Computed values

Sb2RuFeO6 in R3
functional: r2SCAN
density: 6.363 g/cm³
average nearest-neighbor distance: 2.001 angstrom
unit cell dimension a: 5.632 angstrom
lattice constant c: 14.15 angstrom
mean Sb-site bond distance (CN = 6): 2.391 angstrom

Ti2ZrNbSi4 in Pm
functional: PBE
density: 5.173 g/cm³
average nearest-neighbor distance: 2.521 angstrom
unit cell dimension a: 5.109 angstrom
b-axis lattice constant: 3.709 angstrom
lattice constant c: 6.645 angstrom
conventional unit cell angle β: 90.67 deg

CdHgZnSe3 in C222
functional: PBEsol
density: 6.448 g/cm³
average nearest-neighbor distance: 2.551 angstrom
unit cell dimension a: 5.926 angstrom
b-axis lattice constant: 18.05 angstrom
lattice constant c: 5.924 angstrom

PbSnHfZrO6 in F-43m
functional: PBEsol
density: 8.218 g/cm³
average nearest-neighbor distance: 2.224 angstrom
unit cell dimension a: 8.238 angstrom
mean Zr-site bond distance (CN = 6): 2.069 angstrom